gaseous Cp (name: cyclopentadienyl radical) was studied in ωB97M-V without VV10//ωB97X-D3(BJ) (remark: not checked against measurements), where its mean static electronic polarizability ⟨α⟩ equals 8.42 Å³. gaseous SiCpH2 (name: (cyclopentadienyl)dihydridosilicon) was studied in ωB97M-V without VV10//ωB97X-D3(BJ) (remark: not checked against measurements), where its mean static electronic polarizability ⟨α⟩ equals 13.5 Å³. gaseous InHF (name: fluorohydridoindium) was studied in ωB97M-V without VV10//ωB97X-D3(BJ) (remark: not checked against measurements), where its mean static electronic polarizability ⟨α⟩ equals 6.34 Å³. gaseous FeOF (name: fluorooxoiron) was studied in ωB97M-V without VV10//ωB97X-D3(BJ) (remark: not checked against measurements; a ground state's spin is unsure), where its mean static electronic polarizability ⟨α⟩ equals 4.74 Å³. Within ωB97M-V without VV10//ωB97X-D3(BJ), gaseous HfCl3I (name: trichloroiodohafnium) (remark: not checked against measurements) is found to have a mean static electronic polarizability ⟨α⟩ of 17.0 Å³. gaseous ClOF (name: fluorooxochlorine) was studied in ωB97M-V without VV10//ωB97X-D3(BJ) (remark: not checked against measurements), where its mean static electronic polarizability ⟨α⟩ equals 3.59 Å³. Within ωB97M-V without VV10//ωB97X-D3(BJ), gaseous BH2(NHtBu) (name: (tert-butylamino)borane) (remark: not checked against measurements) is found to have a mean static electronic polarizability ⟨α⟩ of 11.2 Å³. gaseous Co(NMe2)2 (name: bis(dimethylamido)cobalt) was studied in ωB97M-V without VV10//ωB97X-D3(BJ) (remark: not checked against measurements), where its mean static electronic polarizability ⟨α⟩ equals 16.6 Å³. gaseous CuCp(PMe3) (name: (cyclopentadienyl)(trimethylphosphine)copper) was studied in ωB97M-V without VV10//ωB97X-D3(BJ) (remark: not checked against measurements), where its mean static electronic polarizability ⟨α⟩ equals 21.5 Å³. gaseous CHF2I (name: difluoroiodomethane) was studied in ωB97M-V without VV10//ωB97X-D3(BJ) (remark: not checked against measurements), where its mean static electronic polarizability ⟨α⟩ equals 7.55 Å³. Within ωB97M-V without VV10//ωB97X-D3(BJ), gaseous MoOCl(OtBu) (name: (tert-butoxo)chlorooxomolybdenum) (remark: not checked against measurements) is found to have a mean static electronic polarizability ⟨α⟩ of 16.6 Å³. Within ωB97M-V without VV10//ωB97X-D3(BJ), gaseous Se(NMe2)2 (name: bis(dimethylamido)selenium) (remark: not checked against measurements) is found to have a mean static electronic polarizability ⟨α⟩ of 14.5 Å³.